Computed values

With optB88-vdW//rev-vdW-DF2, we obtain for HBr adsorbed on Si-terminated ZrSi2(021) (axes c < a < b) (remark: the same calculation in rev-vdW-DF2 missed its lab check on binding energies; some starts fell apart, so it may be short-lived) a ΔG of adsorption at 200 °C and a pressure of 10 Pa, harmonic adsorbate model of 0.71 eV, a ΔG of adsorption at 300 °C and a pressure of 10 Pa, harmonic adsorbate model of 0.92 eV and a ΔG of adsorption at 400 °C and a pressure of 10 Pa, harmonic adsorbate model of 1.13 eV.
With rev-vdW-DF2, we obtain for SiF3N(CH3)2(ads) on NiSi(111) with Ni/Si termination (remark: this method missed its lab check on binding energies) a ΔG of adsorption at 200 °C and a pressure of 10 Pa, harmonic adsorbate model of 0.74 eV, a ΔG of adsorption at 300 °C and a pressure of 10 Pa, harmonic adsorbate model of 1.02 eV and a ΔG of adsorption at 400 °C and a pressure of 10 Pa, harmonic adsorbate model of 1.30 eV.
Calculations on SiI3N(CH3)2(ads) on NbSi2(10-12) with Si termination with r²SCAN+rVV10//rev-vdW-DF2 (remark: the same calculation in rev-vdW-DF2 missed its lab check on binding energies) yield a ΔG of adsorption at 200 °C and a pressure of 10 Pa, harmonic adsorbate model of 0.49 eV, a ΔG of adsorption at 300 °C and a pressure of 10 Pa, harmonic adsorbate model of 0.79 eV and a ΔG of adsorption at 400 °C and a pressure of 10 Pa, harmonic adsorbate model of 1.10 eV.
Calculations on SiI3OCH(CH3)2 adsorbed on the Si-terminated C54 TiSi2(111) surface with r²SCAN+rVV10//rev-vdW-DF2 (remark: the same calculation in rev-vdW-DF2 missed its lab check on binding energies) yield a ΔG of adsorption at 200 °C and a pressure of 10 Pa, harmonic adsorbate model of 0.63 eV, a ΔG of adsorption at 300 °C and a pressure of 10 Pa, harmonic adsorbate model of 0.92 eV and a ΔG of adsorption at 400 °C and a pressure of 10 Pa, harmonic adsorbate model of 1.20 eV.
With rev-vdW-DF2, we obtain for adsorbed SiF3N(CH3)2 on Si-terminated tetragonal MoSi2(112) (remark: this method missed its lab check on binding energies) a ΔG of adsorption at 200 °C and a pressure of 10 Pa, harmonic adsorbate model of 0.58 eV, a ΔG of adsorption at 300 °C and a pressure of 10 Pa, harmonic adsorbate model of 0.86 eV and a ΔG of adsorption at 400 °C and a pressure of 10 Pa, harmonic adsorbate model of 1.13 eV.
With rev-vdW-DF2, we obtain for CO adsorbed on Rh(211) (remark: this method missed its lab check on binding energies) a ΔG of adsorption at 200 °C and a pressure of 10 Pa, harmonic adsorbate model of -1.02 eV, a ΔG of adsorption at 300 °C and a pressure of 10 Pa, harmonic adsorbate model of -0.79 eV and a ΔG of adsorption at 400 °C and a pressure of 10 Pa, harmonic adsorbate model of -0.56 eV.
With optB88-vdW//rev-vdW-DF2, we obtain for Si-terminated HfSi(210) (lattice constants b < c < a) with adsorbed SiHBr3 (remark: the same calculation in rev-vdW-DF2 missed its lab check on binding energies; some starts fell apart, so it may be short-lived) a ΔG of adsorption at 200 °C and a pressure of 10 Pa, harmonic adsorbate model of -0.77 eV, a ΔG of adsorption at 300 °C and a pressure of 10 Pa, harmonic adsorbate model of -0.51 eV and a ΔG of adsorption at 400 °C and a pressure of 10 Pa, harmonic adsorbate model of -0.26 eV.
With r²SCAN+rVV10//rev-vdW-DF2, we obtain for SiI3OC(CH3)(CHC(CH3)(O)) adsorbed at the Co/Si-terminated (110) face of CoSi2 (remark: the same calculation in rev-vdW-DF2 missed its lab check on binding energies; a lower, chelated state may have been missed) a ΔG of adsorption at 200 °C and a pressure of 10 Pa, harmonic adsorbate model of -0.96 eV, a ΔG of adsorption at 300 °C and a pressure of 10 Pa, harmonic adsorbate model of -0.62 eV and a ΔG of adsorption at 400 °C and a pressure of 10 Pa, harmonic adsorbate model of -0.28 eV.
Calculations on Cu(hfac)(cod) adsorbed on Cu(111) (cod: 1,5-cyclooctadiene, hfac: hexafluoroacetylacetonate) with r²SCAN+rVV10//rev-vdW-DF2 (remark: the same calculation in rev-vdW-DF2 missed its lab check on binding energies; some starts fell apart, so it may be short-lived) yield a ΔG of adsorption at 200 °C and a pressure of 10 Pa, harmonic adsorbate model of -0.04 eV, a ΔG of adsorption at 300 °C and a pressure of 10 Pa, harmonic adsorbate model of 0.24 eV and a ΔG of adsorption at 400 °C and a pressure of 10 Pa, harmonic adsorbate model of 0.52 eV.
With r²SCAN+rVV10//rev-vdW-DF2, we obtain for AlCl3 adsorbed on the Mo(111) surface (remark: the same calculation in rev-vdW-DF2 missed its lab check on binding energies) a ΔG of adsorption at 200 °C and a pressure of 10 Pa, harmonic adsorbate model of -3.06 eV, a ΔG of adsorption at 300 °C and a pressure of 10 Pa, harmonic adsorbate model of -2.81 eV and a ΔG of adsorption at 400 °C and a pressure of 10 Pa, harmonic adsorbate model of -2.56 eV.
Calculations on CH3CH2CH2CH3 adsorbed on the Ru(10-11) surface with r²SCAN+rVV10//rev-vdW-DF2 (remark: the same calculation in rev-vdW-DF2 missed its lab check on binding energies) yield a ΔG of adsorption at 200 °C and a pressure of 10 Pa, harmonic adsorbate model of 0.34 eV, a ΔG of adsorption at 300 °C and a pressure of 10 Pa, harmonic adsorbate model of 0.58 eV and a ΔG of adsorption at 400 °C and a pressure of 10 Pa, harmonic adsorbate model of 0.81 eV.
Calculations on C2H6(ads) on CoAl(110) with Al/Co termination with r²SCAN+rVV10//rev-vdW-DF2 (remark: the same calculation in rev-vdW-DF2 missed its lab check on binding energies; the slab's lower magnetic state isn't used) yield a ΔG of adsorption at 200 °C and a pressure of 10 Pa, harmonic adsorbate model of 0.69 eV, a ΔG of adsorption at 300 °C and a pressure of 10 Pa, harmonic adsorbate model of 0.88 eV and a ΔG of adsorption at 400 °C and a pressure of 10 Pa, harmonic adsorbate model of 1.06 eV.
With optB88-vdW//rev-vdW-DF2, we obtain for adsorbed SiHI3 on Si-terminated tetragonal WSi2(112) (remark: the same calculation in rev-vdW-DF2 missed its lab check on binding energies; a pose with a barely broken bond is lower; some starts fell apart, so it may be short-lived) a ΔG of adsorption at 200 °C and a pressure of 10 Pa, harmonic adsorbate model of 0.51 eV, a ΔG of adsorption at 300 °C and a pressure of 10 Pa, harmonic adsorbate model of 0.77 eV and a ΔG of adsorption at 400 °C and a pressure of 10 Pa, harmonic adsorbate model of 1.04 eV.
Calculations on CH3Cl(ads) on IrAl(110) with Al/Ir termination with r²SCAN+rVV10//rev-vdW-DF2 (remark: the same calculation in rev-vdW-DF2 missed its lab check on binding energies) yield a ΔG of adsorption at 200 °C and a pressure of 10 Pa, harmonic adsorbate model of 0.53 eV, a ΔG of adsorption at 300 °C and a pressure of 10 Pa, harmonic adsorbate model of 0.75 eV and a ΔG of adsorption at 400 °C and a pressure of 10 Pa, harmonic adsorbate model of 0.96 eV.
With r²SCAN+rVV10//rev-vdW-DF2, we obtain for AlBr3(ads) on Al3Ti(110) with Al termination (remark: the same calculation in rev-vdW-DF2 missed its lab check on binding energies) a ΔG of adsorption at 200 °C and a pressure of 10 Pa, harmonic adsorbate model of -0.97 eV, a ΔG of adsorption at 300 °C and a pressure of 10 Pa, harmonic adsorbate model of -0.71 eV and a ΔG of adsorption at 400 °C and a pressure of 10 Pa, harmonic adsorbate model of -0.46 eV.
Calculations on CoCl2 adsorbed on the Co(0001) surface with optB88-vdW//rev-vdW-DF2 (remark: the same calculation in rev-vdW-DF2 missed its lab check on binding energies) yield a ΔG of adsorption at 200 °C and a pressure of 10 Pa, harmonic adsorbate model of -2.01 eV, a ΔG of adsorption at 300 °C and a pressure of 10 Pa, harmonic adsorbate model of -1.75 eV and a ΔG of adsorption at 400 °C and a pressure of 10 Pa, harmonic adsorbate model of -1.49 eV.